Simulation summary

* CN4Zr5 in #187: TM density of electronic states g(E) within roughly 0.2 eV on either side of the Fermi level 0.647 states/eV per atom
* double perovskite Ba2MgO6Te: PBEsol average electron effective mass 0.34 m_0
* carbon disulfide in #64, at 6 GPa: r²SCAN+D3(BJ) calculated energy band gap 2.11 eV
* CsGeIO6 in #149: r2SCAN lowest zone-center optical phonon frequency (negative if imaginary) 53.74 cm-1
* CCuNSe in #160: PBEsol lowest zone-center optical phonon frequency (negative if imaginary) 121.8 cm-1, orientationally averaged electronic relative permittivity εr,∞ 5.019, mean coefficient of linear thermal expansion at T = 300 K 8.202 ppm/K, basal-plane linear expansion coefficient α⊥ at 300 K 15.80 ppm/K, CTE ∥ c at 300 K -6.998 ppm/K, mean Gruneisen parameter ⟨γ⟩ (300 K) 0.584
* MoRh in #65: rev-vdW-DF2 calculated energy band gap 0.00 eV; vs measured: MoRh (phase not stated): band gap 0 eV (a metal, no gap)
* BaFeLaO4 in #107: PBEsol (remark: doubtful) ΔEf -2.54 eV per atom
* OSrTeZn in #186: PBEsol direction-averaged hole mass mh (harmonic mean) 0.305 m_0, shear modulus (VRH average) 25.37 GPa, polycrystalline Young's modulus (Hill) 65.33 GPa, C11 100.2 GPa, C12 47.13 GPa
* MgPb2Se4Sn in #10, on the lattice of Pb2CdSnSe4: PBEsol lowest zone-center optical phonon frequency (negative if imaginary) 37.27 cm-1
* LaSc2Ga3 in P4/mmm, +0.8% biaxial strain in the (001) plane: r²SCAN+D3(BJ)-ATM average volume per atom 21.0 A^3/atom
* AuCTi2 MAX phase: HISS calculated energy band gap 0.00 eV
* CsO4RbSc2 in #187: PBEsol Debye temperature from elastic constants 449.5 K
* Ge2SSe in I41/amd: PBEsol ΔEf -0.25 eV per atom
* B2PSb in #160: PBEsol lowest zone-center optical phonon frequency (negative if imaginary) 145.9 cm-1, direction-averaged lattice contribution to the thermal conductivity at 300 K 157.1 W m⁻¹ K⁻¹, lattice contribution to the thermal conductivity normal to the c axis at 300 K 172.3 W m⁻¹ K⁻¹, c-axis phonon thermal conductivity κph at T = 300 K 126.8 W m⁻¹ K⁻¹, average lattice thermal conductivity of the isotopically pure crystal at 300 K 195.2 W m⁻¹ K⁻¹
* BiSc4Te4 in #12: r2SCAN density of electronic states g(E) within roughly 0.2 eV on either side of the Fermi level 0.368 states/eV per atom
* Zr2PdAs3 in P-4m2: r2SCAN average volume per atom 18.9 A^3/atom